compound  case  functional  remark  result
low-density a-InGaZnO4 (ρ = 5.53 g/cm³)  In atom (bonded to 4 O; 3.29 Å from the defect) at an O vacancy (charge +2; the missing O was bonded to 3 In and 1 Zn; nearest metals In at 2.2 Å, In at 2.4 Å, In at 2.8 Å, In at 3.3 Å and Zn at 3.5 Å)  r2SCAN  such values missed their lab check, which had only other elements; a learned potential made the glass; includes a lasting rearrangement of the glass  nuclear quadrupole interaction constant C_Q(¹¹⁵In) 288 MHz; EFG asymmetry parameter η 0.85
amorphous In-Ga oxide (In:Ga = 1:1)  In atom (bonded to 5 O and 1 H; to 6 O without the defect; 1.96 Å from the defect) at an O vacancy holding one H (charge +1; as H on metal; the missing O was bonded to 3 In and 1 Ga; nearest metals Ga at 1.9 Å, In at 2.2 Å, In at 2.5 Å, In at 2.8 Å and In at 3.2 Å)  HSE06 on r2SCAN geometries  such values missed their lab check, which had only other elements; a learned potential made the glass  nuclear quadrupole interaction constant C_Q(¹¹⁵In) -304 MHz
a-In-Zn-O (cation ratio In:Zn = 1:1)  In atom (bonded to 6 O at 2.12 to 2.34 Å) (the lower in coupling of 2 such), defect-free quenched configuration #4  HSE06 on r2SCAN geometries  such values missed their lab check, which had only other elements; a learned potential made the glass  nuclear quadrupole interaction constant C_Q(¹¹⁵In) 180 MHz
amorphous multicomponent oxide with In, Ga and Zn cations in a mole ratio of 2:1:1  In atom (bonded to 6 O at 2.05 to 2.49 Å), defect-free quenched configuration #2  r2SCAN with semicore states  such values missed their lab check, which had only other elements; a learned potential made the glass  nuclear quadrupole interaction constant C_Q(¹¹⁵In) -139 MHz